amorphous HfO2 surface bearing 6.7 OH groups per nm², reaction [C6H13S]* + HfCl4 → Cl* + [C6H13S]HfCl3 at a full inhibitor layer of hexanethiol (bound by HexSH + OH* → C6H13S* + H2O; 4.2 per nm²), 1.19 nm² supercell, gas pressure 10 Pa
functional: transition-state theory on HSE06-D3(BJ)//r²SCAN+rVV10
remark: not checked against measurements; from a constrained structure, not a true saddle; in the adsorbed product the ligand only bridges to the surface; one patch of a glass that a learned potential made; other bonds change too; the separated products may be too high; the top may be a constrained point on the way into the layer; with estimated vibrations
log10 of the net rate per site in s⁻¹, ignoring competing reactions (150 °C): -1.7
log10 of the net rate per site in s⁻¹, ignoring competing reactions (250 °C): -1.5
log10 of the net rate per site in s⁻¹, ignoring competing reactions (350 °C): -1.5

gas-phase reaction IrHF5 → IrF4 + HF
functional: CCSD(T)//PBE0-D3(BJ)
remark: not checked against measurements; a lower saddle may have been missed
activation enthalpy at 298 K (one step): 72.8 kJ/mol

methylated amorphous SiO2 (a model of SiOCH), with 2.8 Si-CH3 and 1.4 OH per nm², RuO4 adsorbed on a full inhibitor layer of butylphosphonic acid (bound by BuPO3H2 + OH* → PC4H10O3* + H2O; 0.7 per nm²), 1.45 nm² cell
functional: transition-state theory on ωB97M-V//r²SCAN+rVV10
remark: not checked against measurements; one patch of a glass that a learned potential made; the slab may have a lower form; with estimated vibrations
Arrhenius activation energy of molecular desorption (250 °C): 0.29 eV
log10 of the rate constant of molecular desorption in s⁻¹ (150 °C): 12.0
log10 of the rate constant of molecular desorption in s⁻¹ (250 °C): 12.6
log10 of the rate constant of molecular desorption in s⁻¹ (350 °C): 13.1

clean W(110) surface, tetrakis(dimethylamido)zirconium adsorbed on a full inhibitor layer of bis(dimethylamino)dimethylsilane (bound by SiMe2(NMe2)2 → SiC4H12N* + C2H6N*; 1.3 per nm²), 1.48 nm² of surface per supercell
functional: r²SCAN+rVV10
remark: not checked against measurements
molecular adsorption energy (negative if bound): -0.80 eV

amorphous In-Zn oxide (In:Zn = 1:3), In atom (bonded to 5 O; 2.57 Å from the defect) at an O vacancy (charge +2; the missing O was bonded to 2 In and 2 Zn; nearest metals Zn at 1.8 Å, Zn at 2.4 Å, In at 2.6 Å, Zn at 2.6 Å and In at 2.7 Å)
functional: LAK on r²SCAN geometries
remark: such values missed their lab check, which had only other elements; a learned potential made the glass; the sign means little, as η is near 1
quadrupole coupling C_Q of ¹¹⁵In: 121 MHz

isolated neutral Ni–I atom pair, Φ = V/V_C, with V_C the bare-nucleus Coulomb repulsion, lowest electronic state found
functional: scalar-relativistic r²SCAN
remark: not checked against measurements
screening function (0.3 Å apart): 0.128
screening function (0.35 Å apart): 0.100
screening function (0.4 Å apart): 0.0804
screening function (0.45 Å apart): 0.0645
screening function (0.5 Å apart): 0.0510
screening function (0.6 Å apart): 0.0330

oxygen vacancy (V_O) close to the interface between amorphous Al2O3 and amorphous InGaZn4O7, 0.7 Å into the amorphous Al2O3 from interface 1, total charge +1, reaction: H in the O vacancy → the vacancy + H on a nearby anion
functional: HISS + transition-state theory with a kT/h prefactor
remark: one path at one site in one model; the products have a lower arrangement; not checked against measurements
log10 of the zero-point-corrected reverse rate per second (at 125 °C): 3.5
log10 of the zero-point-corrected reverse rate per second (at 400 °C): 7.6

Pt atom inserted into amorphous WN, geometry-optimized from the largest cavities, site average
functional: RPBE on r²SCAN geometries
remark: the same calculation in r2SCAN missed its lab check; a learned potential made the glass; some hops don't start from their lowest state; the glass settled further at some sites; other atoms move most in some hops; single hops understate the barrier to diffusion
barrier of the easiest single hop: 1.61 eV
solution energy at the easiest hop's saddle (against bulk Pt): 2.53 eV

wurtzite GaN with Zn on 8.33% of the cation sites and Ti on 8.33% of the cation sites, (0001) film at -2% biaxial strain, one quasi-random Ga40Zn4Ti4N48 cell
functional: DFT (LDA)
remark: not checked against measurements
lattice constant a: 3.106 Å
lattice constant c: 5.199 Å

amorphous InGaZnO_x (In/Ga/Zn molar ratio 1/3/6), Zn atom (bonded to 4 O; 2.96 Å from the defect) at interstitial H (charge -1; as a hydroxyl; nearest metals Ga at 2.4 Å, Zn at 2.6 Å, In at 2.7 Å, In at 2.7 Å and Zn at 3.0 Å)
functional: DFT (r2SCAN)
remark: not checked against measurements; a learned potential made the glass; metals trap two of the electrons, and in HSE06 such forms are almost never as stable as charge +1; without the cell's charged background, about 0.2 eV higher per unit of positive charge; with the core hole its sign may differ
initial-state Zn 1s binding-energy shift (relative to its element's mean in the defect-free film): 0.27 eV
initial-state Zn 1s binding-energy shift (relative to the same atom without the defect): 0.18 eV

reaction Mo(N(CH3)2)2* + H* → Mo(N(CH3)2)* + HN(CH3)2* on Mo(111)
functional: RPBE//rev-vdW-DF2
remark: this method puts whole depositions too far uphill
reaction energy (each species adsorbed separately): 0.46 eV

gaseous LaH2(NH2), name: amidodihydridolanthanum
functional: binary-encounter-Bethe (BEB) theory on Hartree-Fock orbitals with an ωB97M-V threshold
remark: not checked against measurements; Hartree-Fock's electronic state may differ from DFT's
total electron-impact ionization cross section at 70 eV: 9.73 Å²
total electron-impact ionization cross section at 100 eV: 9.14 Å²
total electron-impact ionization cross section at 200 eV: 6.94 Å²
total electron-impact ionization cross section at 500 eV: 3.95 Å²
total electron-impact ionization cross section at 1000 eV: 2.36 Å²

antipolar Pbca phase of Hf0.5Zr0.5O2 with Pb substituted on 9.38% of the cation sites and 4.69% of the O sites vacant for charge compensation, zero stress, one Zr15Hf14Pb3O61 special quasirandom structure (SQS)
functional: DFT (LDA)
remark: not checked against measurements
shortest edge of the pseudocubic cell: 4.950 Å
middle edge of the pseudocubic cell: 5.085 Å
longest edge of the pseudocubic cell: 5.232 Å

the aqueous cleavage of the Ge-Si bond of Ge(OSiH3)2(SiH3)-SiH3 (a cluster model of SiGe under its native oxide) by water, 3 further explicit waters, in pure water, direct path with no adduct
functional: LC-ωPBE-D3(BJ)/SMD//B3LYP-D4
remark: this method missed its lab check; in ωB97M-V/SMD it lies below a neighboring minimum, so is no barrier from that side
Gibbs energy of the second transition state relative to the separated reactants (2 H transfers, 25 °C): 157.5 kJ/mol

reaction Ti(N(CH3)2)* + H* → Ti* + HN(CH3)2* on N/Ti-terminated TiN(100)
functional: harmonic transition-state theory on RPBE//rev-vdW-DF2
remark: the saddle is only one stage's, and another may be higher; DFT didn't follow the whole path
log10 of the forward rate constant in s⁻¹ (200 °C, per site at unit coverages): 2.7
log10 of the forward rate constant in s⁻¹ (300 °C, per site at unit coverages): 4.7
log10 of the forward rate constant in s⁻¹ (400 °C, per site at unit coverages): 6.1
log10 of the backward rate constant in s⁻¹ (300 °C, per site at unit coverages): 11.5

reaction SiN(CH3)2* → N(CH3)2* + Si* on Si-terminated TiSi(210) (axes b < c < a)
functional: optB88-vdW//rev-vdW-DF2
remark: not checked against measurements
reaction energy (each species adsorbed separately): 0.39 eV

bare Ru(0001) surface, ordered monolayer of the sulfonic acid C18H38O3S (R-SO3H → RSO3* + ½ H2, R = octadecyl)
functional: r²SCAN+rVV10 on rev-vdW-DF2 geometries
remark: this kind of calculation missed its lab check
packing density with the lowest energy per molecule (out of 3.17, 3.97 and 4.54): 4.54 molecules/nm²

the gas-phase dissociative ionization e⁻ + Zr(NH2)2(NMe2) → Zr(NH2)(NMe2) + NH2⁺ + 2 e⁻
functional: CCSD(T)//ωB97X-D3(BJ)
remark: not checked against measurements; a ground state's spin is unsure
thermochemical threshold energy at 0 K: 15.64 eV

hydrogen-passivated Si(111) surface with one H per outermost Si atom, surface Si atom (bonded to 3 Si, and to O of the adsorbate; level with the adsorbate-free surface's top heavy atom) beside reacted acetic acid (turned into C2H5O2 (with H from the slab, on Si)), adsorbate coverage of 0.87 per nm²
functional: HSE06 ΔSCF on r²SCAN+rVV10 geometries
remark: other products may be lower
core-level Si 2p3/2 binding energy (from the vacuum level of the adsorbate-free surface, calibrated to one measured line): 104.85 eV
core-level Si 2p3/2 binding-energy shift (relative to the substrate's own line): 0.79 eV

conversion of aqueous [Cu(H2O)4]⁺ and C2F3O2⁻ into dissolved [Cu(C2F3O2)(H2O)3] plus H2O, ligand, in any protonation state: trifluoroacetate
functional: ωB97M-V/SMD//B3LYP-D4 with no outer waters
remark: this method missed its lab check; the method's mean absolute error on like measurements is 8.1 log units
log10 of the binding constant at 25 °C: 0.9
standard Gibbs energy of reaction at 25 °C: -5.3 kJ/mol

the reaction Al(EtCp)I2* → Al(EtCp)I* + I* on Al/Ir-terminated IrAl(110)
functional: harmonic transition-state theory on optB88-vdW//rev-vdW-DF2
remark: the same calculation in rev-vdW-DF2 missed its lab check on barriers; the barrier may be too low, as DFT didn't follow the whole path; the barrier may be far too high, as the path may not begin at the reactant's lowest pose
log10 of the forward rate constant in s⁻¹ (200 °C): 9.2
log10 of the forward rate constant in s⁻¹ (300 °C): 10.0
log10 of the forward rate constant in s⁻¹ (400 °C): 10.5
log10 of the backward rate constant in s⁻¹ (300 °C, per site at unit coverages): 6.8
log10 of the reaction probability per collision from the gas (300 °C): 0.0

LaNi2Al3 in Cmcm, DFT structure at the r2SCAN level, a axis longest and c shortest
functional: LAK
mean Fermi velocity: 4.57 ×10⁵ m/s

SiH2(NHtBu)2 adsorbed on bare InP(110), coverage 0.68 per nm², intact
functional: RPBE-D3//r²SCAN+rVV10
remark: the same calculation in r2SCAN+rVV10 missed its lab check
adsorption energy (negative if bound): -1.08 eV

amorphous InGaZnO_x (In/Ga/Zn molar ratio 1/1/2), Zn atom (with a share of the trapped electrons; neighbours O at 1.94, 2.02 and 2.17 Å; nearest metal In at 2.63 Å; 2.33 Å from the defect) at interstitial H (charge -1; as a hydroxyl; nearest metals Zn at 2.3 Å, Zn at 2.4 Å, In at 2.5 Å, Zn at 2.8 Å and Zn at 3.1 Å)
functional: DFT (r2SCAN)
remark: such values missed their lab check; a learned potential made the glass; metals trap two of the electrons, and in HSE06 such forms are almost never as stable as charge +1
quadrupole coupling C_Q of ⁶⁷Zn: 22.3 MHz
field-gradient asymmetry η: 0.42